## Li–Tc pair (neutral atoms, isolated), lowest state found, classical two-body scattering using the repulsive portion of V(R), COM collision energy
scalar-relativistic MP2 results
remark: not checked against measurements
momentum-transport cross section for collisions at 100 eV: 1.92 Å²
momentum-transport cross section for collisions at 300 eV: 1.01 Å²
momentum-transport cross section for collisions at 1000 eV: 0.443 Å²
momentum-transport cross section for collisions at 3000 eV: 0.170 Å²

## gaseous Ni(hfac)2, hfac: hexafluoroacetylacetonato
ωB97M-V//PBE0-D3(BJ) results
remark: a ground state's spin is unsure
ground-state spin multiplicity: 3

## aqueous conversion of [Co(C3H4N2)(H2O)5]²⁺ (octahedral, quartet, ligand bound by 1 ring N, protonated at ring N) to [Co(C3H4N2)(H2O)4]²⁺ (trigonal bipyramidal, quartet, ligand bound by 1 ring N, protonated at ring N), balanced by liquid water; ligand, in any protonation state: imidazole
LC-ωPBE-D3(BJ)/SMD//B3LYP-D4 with no outer waters results
remark: not checked against measurements
standard Gibbs energy change (ΔG°, 25 °C): 16.5 kJ/mol

## CH₃CCHC(CH₃)O on Si-terminated CoSi₂(111)
rev-vdW-DF2 results
d(C_ads–Si_surf), shortest: 1.88 Å
d(C_ads–Co_surf), shortest: 2.14 Å
d(O_ads–Si_surf), shortest: 1.69 Å
maximum C-C bond length within the adsorbate: 1.53 Å
C–O bond distance in the adsorbate: 1.37 Å

## gas-phase dissociative ionization e⁻ + In(O)Me → InMe + O⁺ + 2 e⁻
ωB97M-V//ωB97X-D3(BJ) results
remark: not checked against measurements
0 K thermochemical threshold energy: 17.07 eV

## a-HfO₂/a-In₃GaZn₂O₈ interface with a nearby oxygen vacancy, 2.0 Å into the amorphous HfO2 from interface 1, total charge +1, reaction: H in the O vacancy → the vacancy + H on a nearby anion
HISS results
remark: one path at one site in one model; the products have a lower arrangement; not checked against measurements
reverse activation energy: 0.51 eV
energy change of the reaction (products minus reactants): 1.67 eV

## free-standing HfO₂ slab (parent phase: monoclinic P21/c, orientation: (001), cation layers: 6), O → NH substitution, 1 per 26 Å² on each side
r2SCAN on r2SCAN+rVV10 geometries results
remark: not checked against measurements
E_surf (mean of both faces, relative to the crystal and free NH3 and H2O at 0 K): 2.42 J/m^2
energy measured from bulk monoclinic (P21/c) and reservoirs of free NH₃ and H₂O at 0 K: 664.3 meV per cation
energy of reaction of the bare film with NH₃ to release H₂O, per O replaced by NH (exothermic if negative): 1.078 eV

## amorphous 2:1:1 indium-gallium-zinc oxide, O atom (of a hydroxyl; neighbours Zn at 2.01 Å (which has 4 O), In at 2.29 Å (6 O), In at 2.40 Å (5 O); H at 0.993 Å; 0.99 Å from the defect) at interstitial H (charge +1; as a hydroxyl; nearest metals Zn at 2.3 Å, Zn at 2.3 Å, In at 2.6 Å, Ga at 2.8 Å and In at 3.0 Å)
DFT-r2SCAN results
remark: such values missed their lab check; a learned potential made the glass
¹⁷O quadrupolar coupling constant C_Q: -4.32 MHz
asymmetry η_Q of the quadrupole coupling tensor: 0.40

## the gas-phase reaction W(NtBu)2(OtBu)2 → W(NtBu)2(OH)(OtBu) + Me2C=CH2
ωB97M-V//PBE0-D3(BJ) results
remark: not checked against measurements
ΔH_rxn at 298 K: 76.4 kJ/mol
Gibbs free energy change of the reaction at 298 K and 1 bar: 17 kJ/mol
Gibbs free energy change of the reaction at 500 K and 1 bar: -26 kJ/mol
Gibbs free energy change of the reaction at 700 K and 1 bar: -70 kJ/mol

## Cl on O's site in amorphous In-Ga oxide (In:Ga = 1:1), at an O site originally bonded to Ga at 1.84 Å, Ga at 1.84 Å, In at 2.18 Å, Fermi level at the conduction band minimum, against ½Cl2 and ½O2
HSE06 (relaxed in HSE06) results
remark: a learned potential made the glass; not checked against measurements; one site in one model; the ion has left its site, so it's more like an interstitial near a neutral vacancy
E_form, charge state -1: 3.48 eV

## NH₃* → NH₂* + H* on Mo(321)
non-spin-polarized r2SCAN+rVV10//rev-vdW-DF2 in VASP results
remark: the same calculation in rev-vdW-DF2 missed its lab check; these minima needn't be the lowest
forward E_b with the local minimum just ahead of the TS on the path as initial state: 0.616 eV
reverse reaction barrier, E_b,rev, from the minimum reached by downhill relaxation from the TS to the product side: 2.095 eV

## amorphous SiO2 with one OH group to six Si (modelled as Si36O75H6), reaction Si-O + NH3 → Si-NH2 + H-O of one molecule with one Si-O bond, at one 1.63 Å bond picked for a low transition state, with the attacked Si bonded to 4 O, and the leaving O to 2 Si at an angle of 138° to the bond
r2SCAN+rVV10 results
remark: the glass is a bond-switching model; rough, as the saddle's unstable mode wasn't resolved
transition-state ΔZPE with respect to the free molecule and the bare glass: 0.04 eV

## the gas-phase silylation Mo(N(CH3)2)4 + SiH4 → Mo(N(CH3)2)3(SiH3) + HN(CH3)2
ωB97M-V//ωB97X-D3(BJ) results
remark: not checked against measurements
H(TS) − H(separated reactants) at 298 K on the triplet (S = 1) surface: 149.1 kJ/mol

## reaction NiCp2* → Ni(cyclo[CCHCHCHCH])(Cp)* + H* on Ni-terminated δ-Ni2Si(100) (axes b < a < c)
harmonic transition-state theory on optB88-vdW//rev-vdW-DF2 results
remark: the same calculation in rev-vdW-DF2 missed its lab check on barriers
log10 of the forward rate coefficient in s⁻¹ at 200 °C: 3.5
log10 of the forward rate coefficient in s⁻¹ at 300 °C: 5.2
log10 of the forward rate coefficient in s⁻¹ at 400 °C: 6.4
base-10 logarithm of the per-site reverse rate constant in s⁻¹ at 300 °C and unit coverages: -13.8
log10 of the reaction probability per gas-surface collision at 300 °C: 0.0

## Ru in place of one N atom 0.8 Å below the N-terminated ε-TaN(10-11) surface, structural relaxation displaces ruthenium from the site
rev-vdW-DF2 results
remark: this method missed its lab check on pure metals
substitution energy (Ru taken from solid Ru, N returned to gaseous NH3 minus 3/2 H2): 2.04 eV
energy of the impurity at this site relative to the same kind of site 4.8 Å deep (negative means more stable here): -4.91 eV

## amorphous 4:1:1 indium-gallium-zinc oxide, O atom (bonded to 2 In, 1 Ga and 1 Zn; 3.51 Å from the defect) at interstitial H (charge -1; as a hydroxyl; nearest metals In at 2.3 Å, Zn at 2.4 Å, In at 2.6 Å, In at 2.7 Å and In at 3.4 Å)
HSE06 on r2SCAN geometries results
remark: such values missed their lab check; a learned potential made the glass; it may ionize in a larger cell; metals trap two of the electrons, and in HSE06 such forms are almost never as stable as charge +1; includes a lasting rearrangement of the glass
¹⁷O quadrupolar coupling constant C_Q: 3.14 MHz

## (101̄0) face of ruthenium with one tungsten atom incorporated substitutionally in its first atomic layer
rev-vdW-DF2 results
remark: this method missed its lab check on pure metals
formation energy of substitutional W on the Ru site (referenced to the elemental solids): -0.13 eV
energy of the impurity at this site relative to the same kind of site 4.6 Å deep (negative means more stable here): 0.12 eV

## amorphous Al₂O₃ with 7.2 OH per 100 Å² of surface, reaction O-H* + MoCp2H2 → O-MoH2(C5H5)* + CpH (MoCp2H2 = bis(cyclopentadienyl)dihydridomolybdenum), simulation cell cross-section 1.11 nm²
r2SCAN+rVV10 results
remark: this method missed its lab check on barriers; one patch of a glass that a learned potential made; the slab has a lower form
E_a from the adsorbed state: 1.74 eV
apparent activation energy relative to the separated reactants: 0.61 eV

## a-Si₃N₄ surface bearing 4.3 NH₂ groups and 4.3 NH groups per nm², inhibitor layer of 2,2,6,6-tetramethyl-3,5-heptanedione (enol) (bound by Hthd + NH2* → C11H19O2* + NH3), simulation cell cross-section 1.16 nm²
optB88-vdW//r2SCAN+rVV10 results
remark: r2SCAN+rVV10 missed its lab check on layers' densities and losses; one patch of a glass that a learned potential made; the slab has a lower form; this layer may not form
saturated surface coverage, with filling stopped when sites run out or the energy gain per further molecule is more than 0.6 eV below that of the first: 1.7 molecules per nm²

## wurtzite AlN (space group P6₃mc), Mg–vacancy complex (Mg_Al–Vac_N), charge 0, atom: Mg with 3 N at 2.01 to 2.03 Å, part of the defect
PBEsol ΔSCF on r2SCAN geometries results
remark: such values missed their lab check, which had only other elements; the frozen core may make Mg's shifts 10 to 20% too large
Mg 2p BE shift referenced to the magnesium-on-aluminum defect with charge -1: 0.97 eV

## gaseous Ag(thd), thd: 2,2,6,6-tetramethyl-3,5-heptanedionato
PBE0-D3(BJ) results
dipole moment: 1.64 D
energy of the highest occupied molecular orbital: -6.19 eV
calculated H-L gap: 3.98 eV
ZPE: 739.0 kJ/mol
standard molar entropy at 298 K: 538 J/(mol K)
harmonic frequency of the strongest IR band: 1637 cm⁻¹

## (0001) plane of graphite, one impact of a neutral 56 eV Ar atom, θ_i = 0° from the normal, aim point 0.1 Å off the center of the widest top-layer gap, impact parameter b = 1.32 Å (top C) and 1.36 Å (top C), T_slab = 0 K, depth = 0 at the topmost host atom, positive downward
r2SCAN molecular dynamics results
remark: the total energy wasn't well conserved; one trajectory, not a mean
net potential-energy increase ΔE_p after 188.8 fs: 17.05 eV
net potential-energy increase ΔE_p after 684.5 fs: 15.76 eV

## wurtzite AlN alloyed with In at 8.33% of the cation sites, +3% biaxially strained (0001) film, disorder represented by a single Al₄₄In₄N₄₈ SQS, concerted polarization flip through the flat-layered hexagonal structure
DFT-PBEsol results
remark: the same calculation in r2SCAN+rVV10 missed its lab check; real films switch at far lower fields
intrinsic coercive field for forward switching, from the steepest slope of the energy path: 23.8 MV/cm
intrinsic coercive field for backward switching, from the steepest slope of the energy path: 23.8 MV/cm

## (100) HfF₄, reaction Hf* + 4 F* + 2 PMe3(g) → Hf vacancy + HfF4(PMe3)2(g) at a top Hf atom (originally bonded to 6 F), 1.52 nm^2 surface supercell
ωB97M-V//r2SCAN+rVV10 results
remark: not checked against measurements
overall reaction energy per removed atom: 1.99 eV

## Ce-doped polar orthorhombic ZrO₂ (Pca2₁) with Ce on 12.5% of cation sites, fully relaxed, single Zr₂₈Ce₄O₆₄ SQS
r2SCAN+rVV10 results
mass density: 6.159 g/cc
effective polar vibrational mode frequency: 287 cm⁻¹

## bare RuAl (110) substrate, Cl atom (in Cl3MoO; bonded to Mo, and to Al and Ru of the surface) of reacted MoOCl4 (split into Cl3MoO (on Al and Ru) and Cl (on Al and Ru)), adsorbed at a surface density of 1.00 × 10¹⁴ per cm²
RPBE ΔSCF on r2SCAN+rVV10 geometries results
remark: its lab check passed, but had no case like this; other products may be lower
chlorine 2p3/2 electron binding energy below the Fermi level after calibration against a single experimental peak: 198.58 eV

## amorphous InGaZnO₄ with a low mass density of 5.53 g cm⁻³, O atom (bonded to 1 In and 2 Ga; 2.74 Å from the defect) at an O vacancy (charge 0; the missing O was bonded to 2 In and 1 Ga; nearest metals Ga at 1.2 Å, In at 1.8 Å, In at 2.6 Å, Ga at 3.3 Å and Zn at 3.6 Å)
HSE06 on r2SCAN geometries results
remark: such values missed their lab check; a learned potential made the glass
¹⁷O quadrupolar coupling constant C_Q: 5.27 MHz

## amorphous 1:3:2 indium-gallium-zinc oxide, O atom (bonded to 1 In, 1 Ga and 1 Zn; 2.99 Å from the defect) at an O vacancy (charge 0; the missing O was bonded to 1 In, 1 Ga and 2 Zn; nearest metals Ga at 1.5 Å, Zn at 1.5 Å, Zn at 2.3 Å, In at 2.7 Å and Ga at 3.4 Å)
DFT-r2SCAN results
remark: such values missed their lab check; a learned potential made the glass
¹⁷O quadrupolar coupling constant C_Q: 6.12 MHz
asymmetry η_Q of the quadrupole coupling tensor: 0.18

## NiSi (space group Pnma), 0.2 atomic percent excess nickel
PBEsol + transition-state theory with r2SCAN vibrations results
remark: the same calculation in r2SCAN missed its lab check on diffusion in compounds; a lower path may exist
local Arrhenius slope −k_B ∂ln D/∂(1/T) at 300 °C for net-transport, non-tracer D of Ni along c: 2.43 eV
base-10 logarithm of the net-transport diffusion coefficient of nickel along [001], as distinct from its tracer value, in cm²/s at 100 °C: -33.2
base-10 logarithm of the net-transport diffusion coefficient of nickel along [001], as distinct from its tracer value, in cm²/s at 300 °C: -21.8
base-10 logarithm of the net-transport diffusion coefficient of nickel along [001], as distinct from its tracer value, in cm²/s at 400 °C: -18.6

## (110) face of tungsten with one silver atom incorporated substitutionally in its first atomic layer
rev-vdW-DF2 results
remark: this method missed its lab check on pure metals
formation energy of substitutional Ag on the W site (referenced to the elemental solids): 0.46 eV
energy of the impurity at this site relative to the same kind of site 4.4 Å deep (negative means more stable here): -1.92 eV

## gaseous Mo(NtBu)(NH2)2, name: diamido(tert-butylimido)molybdenum
PBE0-D3(BJ)//ωB97X-D3(BJ) results
remark: not checked against measurements
first VDE of the corresponding monoanion: 0.61 eV

## amorphous MoO3 with 4.1 OH per nm² (a model of molybdenum's native oxide), reaction O-H* + HfCl4 → O-HfCl3* + HCl at a full inhibitor layer of (dimethylamino)trimethylsilane (bound by SiMe3(NMe2) + H* → SiC3H9* + C2H7N; 2.7 per nm²), 1.46 nm² cell, gas at 10 Pa
transition-state theory on optB88-vdW//r2SCAN+rVV10 results
remark: not checked against measurements; a surface atom is drawn up, over an unknown barrier; from a constrained structure, not a true saddle; one patch of a glass that a learned potential made; the products lie above the transition state; with estimated vibrations
base-10 logarithm of the per-site net rate in s⁻¹ at 150 °C, assuming no competing reactions: 1.2
base-10 logarithm of the per-site net rate in s⁻¹ at 250 °C, assuming no competing reactions: 1.5
base-10 logarithm of the per-site net rate in s⁻¹ at 350 °C, assuming no competing reactions: 1.7